Computed values

When In2P2S2Te5Se (P1) (ε = +1% along [010], all other strain components zero) is calculated with PBEsol, the E_strained − E_unstrained is 0.359 meV atom⁻¹ and the uniaxial stress (+ tensile, − compressive) is 0.370 GPa.